Computed values

InGaZnO4 in a low-density amorphous state at 4.75 g/cm³, Zn atom (neighbours O at 1.86, 1.88 and 2.02 Å; H at 1.65 Å; nearest metal Ga at 3.06 Å; 1.65 Å from the defect) at interstitial H (charge 0; as H on metal; nearest metals Zn at 1.6 Å, In at 2.1 Å, Zn at 3.2 Å, In at 3.5 Å and Ga at 3.6 Å) by DFT (r2SCAN) (remark: a learned potential made the glass; the structure isn't a minimum in HSE06; this form is never the stable one in HSE06) -> s-projected atomic spin population (PAW sphere) -0.017 electrons, p-electron spin moment of the atom within its PAW sphere 0.011 electrons, n_d↑ − n_d↓ in the atom's PAW sphere 0.106 electrons